B4 Cr4 Fe1 Mn1 (P4/m), ε = +1.5% along [001], all other strain components zero | PBEsol | N(E) within ~0.2 eV of EF: 0.796 states/eV per atom | spin polarization near the Fermi level: 8.05 % | maximum spin magnetic moment on a single atom: 1.468 μB | E(ε) − E(0): 2.780 meV per atom | uniaxial normal stress (compression negative): 6.670 GPa
TiAl (R-3m) | PBEsol | N(E) within ~0.2 eV of EF: 1.084 states/eV per atom | average electron speed at the Fermi level: 2.882 10⁵ m/s | structural energy difference relative to the P-6m2 form: 64.10 meV per atom